{"compound": "[1-100] symmetric tilt grain boundary with boundary plane (22-47) in hcp Ru", "method": "LAK + Landauer transport", "remark": "the same calculation in r2SCAN missed its lab check", "ASR (area-specific resistance) [fΩ m²]": 0.733, "average probability of electron reflection [%]": 56.3, "G/A (Landauer) [×10¹⁵ S/m²]": 0.7688}